DFT results

Sr-doped polar orthorhombic (Pca2_1) HfO2 with Sr on 3.12% of cation sites, compensating vacancies on 1.56% and uncompensated vacancies on 1.56% of the O sites, zero external stress, single Hf31SrO62 SQS cell, lowest-lying free (unconstrained) switching path found, 32-f.u. cell by HSE06 on r2SCAN+rVV10 geometries → theoretical E_gap (at the transition state) 2.64 eV
polar orthorhombic (Pca21) HfO2 with Mg on 3.12% of the cation sites and Mo on 3.12% of the cation sites, stress-free, one quasi-random Hf30MgMoO64 cell by GGA-PBEsol (remark: not checked against measurements) → theoretical E_gap (counting any defect levels) 1.73 eV
Ba-doped polar orthorhombic ZrO2 (Pca2₁) with Ba on 6.25% of cation sites and charge-compensating vacancies on 3.12% of O sites, (111) film under 0% biaxial strain, one quasirandom Zr30Ba2O62 supercell, lowest of the unconstrained polarization-reversal paths found, 32 f.u. reversed by HSE06 on r2SCAN+rVV10 geometries → theoretical E_gap (at the transition state) 5.24 eV
Pca2₁ ZrO2 with Ba on 3.12% and Nb on 6.25% of the cation sites, stress-free, one SQS (Zr29Nb2BaO64), homogeneous switching, polar layers become spacers and spacers become polar by HSE06 on r2SCAN+rVV10 geometries → theoretical E_gap (at the transition state) 4.73 eV
HfO2 in the polar orthorhombic Pca2_1 structure with N substituted on 1.56% and H on 1.56% of the anion sites, shift-across path via Pbcm (O crosses the cation planes), homogeneous reversal, Hf32O62NH cell, zero stress by HSE06 on r2SCAN+rVV10 geometries → theoretical E_gap (at the transition state) 5.35 eV
Y-substituted wurtzite AlN (25% of all cation sites) with neighboring c-plane cation layers filled one by one, Al36Y12N48 cell relaxed to zero stress, spatially uniform P reversal passing through the layered hexagonal configuration by HSE06 on r2SCAN+rVV10 geometries → theoretical E_gap (at the transition state) 2.58 eV
SrTiO3–SrSnO3 perovskite superlattice with (110) orientation, 1/1 cation-layer sequence, zero stress, sp. gr. P21 by HSE06 on r2SCAN+rVV10 geometries (remark: not checked against measurements) → theoretical E_gap 4.77 eV
layered hexagonal Al0.75Sc0.25N with its layers held flat and P on 2.08% of the anion sites, 0 GPa, Al36Sc12PN47 quasirandom supercell, single configuration by r2SCAN+rVV10 (remark: the same calculation in HSE06 missed its lab check) → theoretical E_gap (counting any defect levels) 1.84 eV